According to r2SCAN+D4, AgSb2Te4 (space group R3m, #160) has a D_calc of 6.93 g/cc and a DOS(EF) of 0.56 per eV per atom.